Computed values

HfO2 [Pca21], In atom occupying a Hf lattice site (In_Hf), charge +1, spin 1, about C1 symmetry, nucleus: O with 3 Hf at 2.04 to 2.25 Å, 2.42 Å from the atom with the most spin by PBEsol on HSE06 geometries (remark: a lower, rearranged state exists; the electron may be partly the host's own) => isotropic ¹⁷O hyperfine coupling a -9.24 MHz, axial ¹⁷O hyperfine coupling b (A∥ = a + 2b) -17.8 MHz, quadrupole coupling eQVzz/h of ¹⁷O -3.46 MHz, net spin on the atom (in its Voronoi cell) 0.237 electrons